Computed values

rev-vdW-DF2 + harmonic transition-state theory predicts that migration of the H atom deeper into tetragonal MoSi<sub>2</sub> at its Si-terminated (112) surface (1.2 H atoms/nm², from its most stable site on the surface to that up to 2.15 Å deep, no tunneling) (remark: not checked against measurements) has a log10 of the rate constant in s⁻¹ (200 °C) of -4.7, a log10 of the rate constant in s⁻¹ (300 °C) of -1.6 and a log10 of the rate constant in s⁻¹ (400 °C) of 0.6. BEEF-vdW + harmonic transition-state theory on rescaled rev-vdW-DF2 geometries and vibrations predicts that inward N diffusion at Mo(111) (1.9 N atoms/nm², from its most stable site up to 2.15 Å deep to that 2.15 to 4.3 Å deep) has a log10 of the rate constant in s⁻¹ (200 °C) of 2.3, a log10 of the rate constant in s⁻¹ (300 °C) of 4.2 and a log10 of the rate constant in s⁻¹ (400 °C) of 5.5. BEEF-vdW + harmonic transition-state theory on rescaled rev-vdW-DF2 geometries and vibrations predicts that subsurface N migration toward the (111) surface of Ir (the most weakly bound atom of an adsorbed layer of 5.2 N atoms/nm² (3 per cell), with the others left on the surface, from its most stable site up to 2.15 Å deep to that on the surface) (remark: not checked against measurements) has a log10 of the rate constant in s⁻¹ (200 °C) of 8.1, a log10 of the rate constant in s⁻¹ (300 °C) of 9.0 and a log10 of the rate constant in s⁻¹ (400 °C) of 9.6. transition-state theory on r2SCAN+rVV10 gives the reaction Si-O + HBr → Si-Br + H-O of one molecule with one Si-O bond in phosphosilicate glass (P/Si molar ratio 0.125, simulated as Si<sub>32</sub>P<sub>4</sub>O<sub>74</sub>) (at one 1.63 Å bond picked for a low transition state, with the attacked Si bonded to 4 O, and the leaving O to 2 Si at an angle of 127° to the bond) (remark: not checked against measurements; the glass is a bond-switching model; may be several orders of magnitude too high; rough, as the saddle's unstable mode wasn't resolved; no tunnelling or back reaction) a log10 of the rate constant in s⁻¹ (once the molecule is beside the bond, 25 °C) of -3.1 and a log10 of the rate per bond in s⁻¹ (in equilibrium with the gas at 1 bar, 25 °C) of -5.6. transition-state theory on r2SCAN-D4//PBE0-D3(BJ) with Lindemann falloff gives the gas-phase reaction Al(iPr-amd)(CH3)2 → Al(CH3CH(CH2)NC(CH3)NCH(CH3)CH3)(CH3) + CH4 (iPr-amd: N,N'-diisopropylacetamidinate) (remark: the same calculation in ωB97M-V missed its lab check on main-group rates) a log10 of the rate constant in s⁻¹ (300 °C, in 100 Pa of N2) of -11.7. transition-state theory on PBE0-D3(BJ) with Lindemann falloff predicts that the gas-phase reaction Si(CH3)3(OC(CF3)(CHC(CF3)(O))) → Si(CH2)(CH3)(OC(CF3)(CHC(CF3)(O))) + CH4 (remark: the same calculation in ωB97M-V missed its lab check on main-group rates) has a log10 of the rate constant in s⁻¹ (300 °C, in 100 Pa of N2) of -18.2. transition-state theory on r2SCAN+rVV10 predicts that the reaction Hf-O + H2 → Hf-H + H-O of one molecule with one Hf-O bond in HfSiO<sub>4</sub> (amorphous) (at one 2.24 Å bond picked as typical, with the attacked Hf bonded to 6 O, and the leaving O to 1 Si and 2 Hf at angles of 104° and 127° to the bond) (remark: not checked against measurements; a learned potential made the glass; may be several orders of magnitude too high; the search is unsure in glasses with a metal; the attacked bond doesn't fully break; no tunnelling or back reaction) has a log10 of the rate constant in s⁻¹ (once the molecule is beside the bond, 25 °C) of -26.0 and a log10 of the rate per bond in s⁻¹ (in equilibrium with the gas at 1 bar, 25 °C) of -30.4. transition-state theory on ωB97M-V//PBE0-D3(BJ) with Lindemann falloff gives the gas-phase reaction Ir(EtCp)(cod) → IrH(cod) + cyclo[C(CHCH3)CHCHCHCH] (cod: 1,5-cyclooctadiene) (remark: this method missed its lab check on main-group rates; the saddle lies below the separated products) a log10 of the rate constant in s⁻¹ (300 °C, in 100 Pa of N2) of -17.2. transition-state theory on r2SCAN+rVV10 predicts that the reaction Si-O + NH3 → Si-NH2 + H-O of one molecule with one Si-O bond in OSG network (SiCOH) of composition Si<sub>30</sub>C<sub>10</sub>O<sub>55</sub>H<sub>30</sub> with a third as many CH3 groups as silicon atoms (at one 1.61 Å bond picked as typical, with the attacked Si bonded to 4 O, and the leaving O to 2 Si at an angle of 132° to the bond) (remark: not checked against measurements; the glass is a bond-switching model; may be several orders of magnitude too high; no tunnelling or back reaction) has a log10 of the rate constant in s⁻¹ (once the molecule is beside the bond, 25 °C) of -21.2 and a log10 of the rate per bond in s⁻¹ (in equilibrium with the gas at 1 bar, 25 °C) of -22.4. r2SCAN+rVV10 + harmonic transition-state theory on rescaled rev-vdW-DF2 geometries and vibrations predicts that outward diffusive transport of B at the mixed Ni–Si termination of NiSi(111) (axes b < a < c, 1.3 B atoms/nm², from its most stable site up to 2.15 Å deep to that on the surface) (remark: not checked against measurements; almost no barrier, so only a formal rate) has a log10 of the rate constant in s⁻¹ (200 °C) of 12.5, a log10 of the rate constant in s⁻¹ (300 °C) of 12.6 and a log10 of the rate constant in s⁻¹ (400 °C) of 12.6. transition-state theory on r2SCAN+rVV10 predicts that the reaction Si-O + H2O → Si-OH + H-O of one molecule with one Si-O bond in amorphous SiO2 (at one 1.62 Å bond picked as typical, with the attacked Si bonded to 4 O, and the leaving O to 2 Si at an angle of 128° to the bond) (remark: not checked against measurements; a learned potential made the glass; may be several orders of magnitude too high; no tunnelling or back reaction) has a log10 of the rate constant in s⁻¹ (once the molecule is beside the bond, 25 °C) of -12.2 and a log10 of the rate per bond in s⁻¹ (in equilibrium with the gas at 1 bar, 25 °C) of -13.7. RPBE + harmonic transition-state theory on rescaled rev-vdW-DF2 geometries and vibrations gives inward diffusion of O at the Cu(110) surface (1.8 O atoms/nm², from its most stable site on the surface to that up to 2.15 Å deep) a log10 of the rate constant in s⁻¹ (200 °C) of -7.5, a log10 of the rate constant in s⁻¹ (300 °C) of -3.9 and a log10 of the rate constant in s⁻¹ (400 °C) of -1.4.